First-principles data

## amorphous HfO2/amorphous SiO2 heterostructure, Hf atom (bonded to 6 O at 1.97 to 2.73 Å; 2.1 Å from the defect's centre; 4.8 Å into the amorphous HfO2 from the interface) at an O vacancy (charge +1; spin moment 1 μB; 5.5 Å into the amorphous HfO2 from the interface) in a stack
PBEsol ΔSCF on HSE06 geometries results
remark: atoms' shifts narrowly missed their lab check; one small model of the interface; the frozen core made Hf's shifts 21% too large in test molecules
initial-state component of the Hf 4f CLS vs. the same atom in the defect-free cell: 0.23 eV
core-hole screening contribution to the Hf 4f shift with respect to the same atom in the absence of the defect: -0.35 eV